Calculated properties

H-terminated (111) face of diamond, one H on every top C atom, ordered monolayer of the alkene C8H8 (C-H* + R-CH=CH2 → C-CH2CH2R*, R = phenyl), 3.65 molecules/nm², 1 per cell
functional: rev-vdW-DF2
average number of bonds anchoring the adsorbate to the surface: 1 per molecule
bond length from the molecule's C to the surface's C: 1.59 Å

monoclinic HfO2 (P21/c), Mg on Hf's site next to W on Hf's site, charge +1, spin 1/2, about C1 symmetry, nucleus: Hf with 7 O at 2.04 to 2.24 Å, 2.24 Å from the atom with the most spin
functional: r2SCAN on HSE06 geometries
remark: this charge is never the stable one
net spin within the atom's Voronoi cell: -0.012 electrons

amorphous phase of In-Ga-Zn-O with 1:4:1 cation stoichiometry, O atom (bonded to 3 Ga; 3.17 Å from the defect) at an O vacancy holding one H (charge +1; as H on metal; the missing O was bonded to 2 Ga; nearest metals Ga at 1.8 Å, Ga at 2.4 Å, Zn at 2.7 Å, Ga at 2.9 Å and Zn at 3.0 Å)
functional: r2SCAN
remark: such values missed their lab check; a learned potential made the glass; the sign means little, as η is near 1
¹⁷O C_Q: 5.44 MHz
quadrupole asymmetry parameter η: 0.99

amorphous phase of In-Ga-Zn-O with 1:3:2 cation stoichiometry, metal atom (of those within 4 Å) whose 1s level changes most at an O vacancy (charge +2)
functional: r2SCAN
remark: such values missed their lab check; a learned potential made the glass; some sites include a lasting rearrangement of the glass
average magnitude of C_Q(⁶⁷Zn) over 13 such Zn sites: 36.9 MHz
lower end of the range of ⁶⁷Zn C_Q magnitudes across 13 sites occupied by zinc: 8.3 MHz
highest absolute value of C_Q(⁶⁷Zn) across 13 Zn-occupied sites: 56.8 MHz
1σ variation over 13 Zn sites in the unsigned ⁶⁷Zn NMR quadrupolar coupling C_Q: 15.8 MHz
average of abs(C_Q) for zinc-67 over the 4 sites where it is bound to 3 O: 51.3 MHz
average of abs(C_Q) for zinc-67 over the 7 sites where it is bound to 4 O: 28.8 MHz

polar Pca2₁ phase of ZrO₂ with 12.5 cat.% La and 6.25 cat.% W, stress-free, one Zr₂₆La₄W₂O₆₄ SQS, homogeneous ferroelectric reversal, oxygen shifting across the cation planes via the Pbcm phase
functional: LDA
remark: not checked against measurements
ΔE_sw (switching barrier): 138.8 meV per formula unit
energy difference between the reversed and initial states at fixed dopant positions: -2.9 meV per formula unit
spontaneous polarisation along c, taken as half the switched charge: 74.3 μC cm⁻²

Sb2Te3, recoiling Te atom, tetradymite structure, bonded to 6 Sb, 140-atom cell at 0 K, at r2SCAN+rVV10's lattice, kicked along [0.07 -1 0.93 0.13], 47° from pointing at a bonded neighbour, on a line that passes 1.9 Å from the Te atom 4.0 Å ahead
functional: r2SCAN molecular dynamics
remark: not checked against measurements; from the kinematics of one head-on collision with a free atom
lowest H ion impact energy that can deliver the threshold recoil for any residual damage: 402 eV
lowest He ion impact energy that can deliver the threshold recoil for any residual damage: 106 eV
lowest B ion impact energy that can deliver the threshold recoil for any residual damage: 43.4 eV
lowest F ion impact energy that can deliver the threshold recoil for any residual damage: 27.7 eV
lowest Ar ion impact energy that can deliver the threshold recoil for any residual damage: 17.2 eV
lowest As ion impact energy that can deliver the threshold recoil for any residual damage: 13.4 eV

O-vacancy center (2 adjacent O exchanged for 2 N) near the interface in model 2 of the all-amorphous SiO₂-on-InGaZnO₄ heterostructure, a-InGaZnO₄ side of interface 2, d = 0.5 Å
functional: HISS
remark: one site in one model; involves a charge at which two N have bonded as N2 or its anion; the defect moves or rebonds away from this site; an unsure charge correction; the same calculation in HSE06 missed its lab check
(+6/+5) charge transition level above the a-InGaZnO₄ VBM: 1.73 eV

B-Ta₂O₅, Bi at the Ta position
functional: DD-RSH-CAM
remark: a further charge may be stable
highest stable charge state: 1 e

Ru(0001) with one fcc-bound H atom per top-layer Ru atom, O atom (in a molecule with no bond to the surface; bonded to C and Al) of intact adsorbed AlMe2(OiPr), at a coverage of 0.99/nm²
functional: PBEsol ΔSCF on r2SCAN+rVV10 geometries
remark: not checked against measurements; at best metastable, as a reacted form is lower
core-level O 1s binding-energy shift (relative to O bonded to C and Al in gaseous AlMe2(OiPr), after adding the adsorbate-free surface's work function): -1.42 eV

polar orthorhombic Hf₀.₅Zr₀.₅O₂ (space group Pca2_1) with 12.5% of the cations replaced by Y and 6.25% of the anions replaced by F, at zero stress, single quasirandom Hf₁₄Zr₁₄Y₄O₆₀F₄ supercell without domain walls, tensor axes: 1 long axis, 3 along P (P = 0 in fluorite)
functional: r2SCAN
remark: not checked against measurements
33 component of the piezoelectric strain tensor d: -1.7 pm/V
31 component of the piezoelectric strain tensor d: -3.5 pm/V
32 component of the piezoelectric strain tensor d: -1.9 pm/V
15 component of the piezoelectric strain tensor d: -3.3 pm/V
24 component of the piezoelectric strain tensor d: 7.4 pm/V
d33,f (clamped film, along c): -3.28 pm/V

monoclinic ZrO₂ (No. 14), complex of C at the O position and Sr at the Zr position, energetically preferred configuration in each charge state
functional: HSE06
remark: not checked against measurements
Ω_rel for q = -1 with E_F at the valence-band maximum: 16.0 Å^3
V_rel (q = -1, E_F = CBM): 16.6 Å^3

V_O defect in amorphous Sn-Zn oxide, Sn/Zn = 1/2, 24 potential electron traps sampled, Fermi level at the conduction band bottom
functional: HISS
remark: a learned potential made the glass; not checked against measurements
share of sites most stable in charge state 0: 62 %
share of sites most stable in charge state +2: 38 %

a free-standing (010) film of 6 cation layers cut from polar orthorhombic (Pca21) Hf0.5Zr0.5O2, polar axis c, Hf and Zr in alternate planes, with 1 × (O replaced by 2 Cl) on each face per 27 Å² cell
functional: PBEsol on r2SCAN+rVV10 geometries
remark: not checked against measurements; the bare film is only metastable
substitution energy per O replaced with 2 Cl, relative to the clean slab, with HCl as reactant and H₂O as by-product (negative if exothermic): -1.404 eV

β-Si3N4 (P63/m), interstitial H next to interstitial H, net spin 0 μB at charge +2 and 1 μB at charge +1
functional: r2SCAN
remark: one charge is never the lowest (negative U); the pair isn't bound at some charges; such values missed their lab check
Franck–Condon shift d_FC in charge state +2, from the geometry of charge state +1: 3.98 eV

the aqueous cleavage of the Si-N bond of SiF3-NHSiH3 (a cluster model of silicon nitride) by HF2⁻ with NH4⁺, 3 further explicit waters, etchant at 1 mol/L, its parts already together, associative path
functional: ωB97M-V/C-PCM//B3LYP-D4
remark: this method missed its lab check
Gibbs free energy of the fourth intermediate (adduct) relative to the separated reactants at 25 °C: -50.6 kJ mol⁻¹
ΔG of TS5 (Si–N cleavage) vs. separated reactants at 25 °C: -13.2 kJ mol⁻¹

Pt (No. 225), unsupported (111) film with a thickness of 0.68 nm, made, 3 atomic layers thick, top surface covered by an ordered nitrogen overlayer at 7.5 atoms nm⁻², T = 300 K, current ∥ [101̄]
functional: r2SCAN on rescaled PBEsol geometries
remark: not checked against measurements
Sharvin conductance per unit width: 7.97 G₀/nm
conductance per unit cross-section in the ballistic limit: 0.904 ×10¹⁵ S/m²
(G_bal/A)/(G_bal/A)_bulk: 0.445
conductivity normalised by its bulk value at the same constant τ: 0.282
ballistic conductance ratio G/G_clean (same crystallographic direction): 0.502

Si₀.₅Ge₀.₅(100)-2×1 passivated with one chlorine atom per dimer atom, one impact of a neutral 50 eV Kr atom, 0° incidence, line of flight 0.53 Å from Cl located 2.0 Å above the top and 1.22 Å from Ge located at the top, surface temperature 0 K
functional: r2SCAN molecular dynamics
remark: the slab is thin for this impact; one trajectory, not a mean
kinetic energy of the atoms remaining in or on the target in the last MD frame (570 fs): 7.24 eV
net potential energy gained by the end of the 570 fs simulation: 17.18 eV
final energy loss to the surrounding solid through damping after 570 fs: 23.78 eV

hydroxylated (101) face of α-cristobalite SiO₂ with 4.9 OH nm⁻² present as single silanols, band of the C-H stretch of CH2 bonded to C and N (the lower in wavenumber of 2 such; 3 modes per cell) at the reacting site after the step O-H* + Hf(NEt2)4 → O-Hf(NEt2)3* + HNEt2, cell area 1.6 nm²
functional: rev-vdW-DF2
remark: the product may have lower forms
average bond length for the stretching mode: 1.113 Å

dissociation of AlH(CH₃)₂* into AlH(CH₃)* and CH₃* on the Al-terminated Al₃Ti(110) slab precovered by N(CH₃)₂ at 3.6 per nm², surface cell area 1.4 nm²
functional: harmonic transition-state theory on rev-vdW-DF2
remark: this method missed its lab check on clean surfaces' barriers; the saddle has no imaginary mode on a rigid slab; the layer rearranges into a higher form than its reference, and a lower one may exist; any barrier to entering the layer is left out
base-10 logarithm of the reaction probability per incident gas molecule at 300 °C, if not blocked by the layer: 0.0

gaseous Ir(SiH2Cl)(C2H4)(acac)Cl, acac: acetylacetonate
functional: ωB97X-D3(BJ)
total dipole moment: 5.23 D

AlAs (F-43m) with Zn replacing 3.12% of the Al atoms (6.8×10²⁰ cm⁻³), periodic charge-neutral doping, pristine r2SCAN lattice constants
functional: r2SCAN
remark: not checked against measurements
average relative change in lattice parameter for an unconstrained cell: -0.009 %
linear lattice dilation per unit dopant density: -0.14 Å^3
computed ΔE_g from dopant-induced strain only: 0.000 eV

amorphous Al2O3 between Mo(110) electrodes with 6.2 more O per nm², Al atom (bonded to 5 O at 1.81 to 1.94 Å; bonded to the added O; 2.6 Å into the amorphous Al2O3 from the electrode's outer plane) at interstitial O (1.1 Å outside the electrode's outer plane) in a stack
functional: r2SCAN
remark: one small model of the interface; the stack has a lower, rebuilt form
Bader partial charge q of aluminum (ground state): 2.58 e
electron gain on the core-hole atom in bands within about 1 eV of the Fermi level: 0.02

Si DB backed by three Si atoms near the Si(001)/HfO₂ interface, 0.7 Å into the Si from interface 2, the lower (001) face of Si against HfO2, total charge 0, reaction: Si-H + NH3 → Si-NH2 + H2
functional: r2SCAN+rVV10
remark: one path at one site in one model; an end point may not be fully relaxed; more than one step, with one saddle converged; not checked against measurements
energy at the top of the reaction barrier, taking the isolated uncharged passivated site plus NH₃ in vacuum as zero: 0.27 eV

bare β-Ga2O3(010), N atom (bonded to O of the surface) of reacted NF3 (split into NO (with O from the slab, with no bond to the surface) and 3 × F (on Ga)), coverage 0.73 per nm²
functional: HSE06 ΔSCF on r2SCAN+rVV10 geometries
remark: not checked against measurements; the surface is metastable, as it has a lower form; other products may be lower; less sure, as electrons probably drifted into a level that the hole pulls down; functionals disagree widely
N 1s chemical shift referenced to the nitrogen atom bonded to 3 F in the free NF₃ molecule: -4.13 eV